Computed values

TASK on r2SCAN geometries predicts that MgZnO2 (Pmc2₁) with Ce replacing 3.12% of the Mg atoms, a dopant density of 6.6×10²⁰ cm⁻³ (ordered alloy, periodic dopants in charge state q = 0, undoped lattice parameters from r2SCAN, w/o SOC) (remark: the same calculation in HSE06 missed its lab check) has a BM shift (undoped host, RBA, same electron density n) of 0.695 eV, an optical effective mass of the undoped host in the rigid-band approximation at the same electron concentration of 0.459 m_e and an unscreened Drude plasma frequency of the pure host with equivalent rigid-band electron doping of 1.41 eV. RPBE on r2SCAN geometries predicts that dissolved Fe in Ta4N5 (I4/m) (rich limits set by the pure elements or spontaneous vacancies, ignoring other compounds) (remark: not checked against measurements; this route is in doubt) has an equilibrium interstitial diffusion activation energy Q in the Ta-rich limit, measured from its lowest-energy site of 5.21 eV and an equilibrium interstitial diffusion activation energy Q in the N-rich limit, measured from its lowest-energy site of 5.72 eV. HSE06-D3(BJ)//r2SCAN+rVV10 gives the reaction O-InEt2* + H2O → O-InEt(OH)* + C2H6 (co-reactant's ligand exchange; following O-H* + InEt3 → O-InEt2* + C2H6; the grafted In is bonded to one O and one OH of the surface) on α-cristobalite SiO2(101) surface with 4.9 single silanol groups/nm² (in-plane supercell area of 1.63 nm²) a lowest unoccupied orbital energy of the slab on the vacuum scale after the step, once any gaseous product has left of -1.86 eV. PBE0-D3(BJ)//ωB97X-D3(BJ) gives the gas-phase dissociative ionization e⁻ + LaCp2H → LaCp2⁺ + H + 2 e⁻ (remark: not checked against measurements) a thermochemical threshold at 0 K of 7.38 eV.